Computed values

At the r2SCAN-D4//PBE0-D3(BJ) level, the gas-phase reaction Al(CH2CHCH2)(CH3)2 → AlH(CH3)2 + CH2CCH2 (remark: the same calculation in ωB97M-V missed its lab check on main-group barriers; the saddle lies below the separated products; a bond opens before this saddle, over an unknown barrier) shows an enthalpy of activation at 298 K for a single step of 172.9 kJ/mol. At the RPBE ΔSCF on r2SCAN+rVV10 geometries level, a surface Ir atom (bonded to 9 Ir, and to Mo of the adsorbate; level with the adsorbate-free surface's top heavy atom; one of 2 alike) beside reacted Mo(CO)6 (split into C4MoO4 (on Ir) and 2 × CO (on Ir)) on bare Ir(111) slab (at a coverage of 0.98/nm²) (remark: its lab check passed, but had no case like this; other products may be lower) shows an Ir 4f7/2 BE (vs. E$_F$, one-point calibration to experiment) of 60.39 eV and a XPS chemical shift of Ir 4f7/2 from the substrate component of -0.42 eV. According to PBEsol + Boltzmann transport with a constant mean free path, LuNiPb in No. 189 (r2SCAN-optimized geometry) (remark: the same calculation in r2SCAN missed its lab check; so anisotropic that a polycrystal's value can lie far from the mean) has a 1/(e·abs(mean R$_H$)) at 295 K of 0.647 ×10²² cm⁻³ and a μ$_{Hall}$/ℓ (T = 295 K, MFP ℓ in nm) of 4.28 cm²/(V s). At the HSE06-D3(BJ)//r2SCAN+rVV10 level, the reaction Ru(dmpd)2 → Ru(dmpd)* + dmpd* (Ru(dmpd)2 = bis(2,4-dimethylpentadienyl)ruthenium) on native oxide of molybdenum, modeled as amorphous MoO$_3$ with 4.1 OH per nm² (A = 1.46 nm² per cell) (remark: r2SCAN+rVV10 missed its lab check on barriers; a structure isn't fully relaxed; from a constrained structure, not a true saddle; includes a surface proton's move; its electronic state is in doubt; one patch of a glass that a learned potential made) shows a surface reaction barrier starting from the adsorbed state of 2.30 eV.